Simulation summary

At the r2SCAN+U+rVV10 level, RbBaFe2Br8 [P-1] shows a calculated band gap of 0.00 eV.

According to HSE06, Y5Os2O12 [C2/m] has a calculated minimum vertical gap between the valence and conduction bands of 1.42 eV.

According to r2SCAN, ZrPtZnIn [F-43m] has a Re ε_r at 633 nm wavelength of 3.9 and an imaginary permittivity ε″ at 633 nm of 15.

According to r2SCAN, Co7Ga3 [C2/m] has an ω_p of 5.40 eV, a r.m.s. Fermi speed of 5.21 ×10⁵ m/s, an interconnect figure of merit ρλ of 11.9 ×10⁻¹⁶ Ω m², a minimum plasma frequency of 4.98 eV, a largest principal value of ω_p of 5.77 eV and a ρλ along the most favorable axis of 9.17 ×10⁻¹⁶ Ω m².

According to r2SCAN, Mg4AgAu3 [R-3m] has a C11 of 147 GPa, a C12 of 63.7 GPa, a C13 of 47.8 GPa, a C33 of 159 GPa, a C44 of 27.8 GPa and a C14 of -19.1 GPa.

According to r2SCAN+rVV10, Ba2Sc2Ge2O [I4/mmm] has a Ba 5d PDOS at E_F (states/eV/Ba atom) of 0.009, a Sc 3d PDOS at E_F (states/eV/Sc atom) of 0.011, a Ge 4s PDOS at E_F (states/eV/Ge atom) of 0.00, a Ge 4p PDOS at E_F (states/eV/Ge atom) of 0.017 and an O 2p PDOS at E_F (states/eV/O atom) of 0.002.

At the GW (G0W0 from r2SCAN) level, TlAlSe2 [I4/mcm] shows a calculated band gap of 1.55 eV.

At the r2SCAN+rVV10 level, Y5BiSb4 [R-3m] shows a mean interband ε″ (800–2500 nm) of 8.4.

According to r2SCAN+rVV10 shifted to the HSE06 gap, MgSb2Te4 [C2/m] has an index of refraction for c-polarized light (589 nm) of 4.91, a real part of the refractive index for E ∥ b at 589 nm of 5.37 and a RI (589 nm, ⊥ bc plane) of 6.03.

At the r2SCAN level, Sc3Zr [P2_1/m] shows a K_0 of 64 GPa.

According to r2SCAN+rVV10 shifted to the HSE06 gap, Rb2LaNdS4 [P2/m] has a zero-frequency electronic refractive index of 2.14, an ε_∞ of 4.59, a refractive index at 589 nm of 2.25, a long-wavelength refractive-index anisotropy of 0.105, an optical anisotropy Δn (589 nm) of 0.132 and an Abbe number of 14.

According to r2SCAN, Y5AuAl4 [P4/mmm] has a reflectance at 450 nm of 56 %, a reflectance at 550 nm of 58 %, a reflectance at 633 nm of 61 % and a reflectance at 650 nm of 60 %.

At the HSE06 level, AuInSnSe3 [Cmcm] shows a calculated minimum vertical gap between the valence and conduction bands of 0.79 eV, a calculated band gap with SOC of 0.61 eV and a calculated minimum vertical band gap in the presence of SOC of 0.75 eV.

According to r2SCAN+SOC, C3H2CuN7 [P2_1/c] has a SOC-corrected r2SCAN band gap of 2.30 eV.

At the r2SCAN+U level, Cs3Ag2PuCl8 [C2/m] shows a ΔH_f of -1.83 eV per atom.

At the r2SCAN+U level, Li2PbVCl6 [R3] shows a net magnetic moment μ of 0.00 μB per atom.